monoclinic zirconium dioxide, Au dopant on a Zr site (AuZr), charge 0, spin 1/2, about C1 symmetry, nucleus: Zr with 7 O at 2.06 to 2.25 Å, 4.77 Å from the atom with the most spin / HSE06 hybrid DFT (remark: this charge is never the stable one; the isotropic part is numerically unsure by about 3 MHz; the isotropic part lacks core polarization) / smallest-magnitude principal value of the ⁹¹Zr hyperfine tensor -2.09 MHz / A(⁹¹Zr) principal value (middle in magnitude) -2.17 MHz / A(⁹¹Zr) principal value (largest in magnitude) -3.67 MHz
HZO (Pc), La–H defect pair (La_Zr–H_i), polar orthorhombic phase, Hf and Zr in alternate (001) planes, charge +1, spin 1/2, about C1 symmetry, nucleus: Zr with 7 O at 2.02 to 2.27 Å, 2.12 Å from the atom with the most spin / HSE06 hybrid DFT (remark: a lower, rearranged state exists; the isotropic part is numerically unsure by about 3 MHz; the isotropic part lacks core polarization) / smallest-magnitude principal value of the ⁹¹Zr hyperfine tensor 14.7 MHz / A(⁹¹Zr) principal value (middle in magnitude) 16.6 MHz / A(⁹¹Zr) principal value (largest in magnitude) 17.7 MHz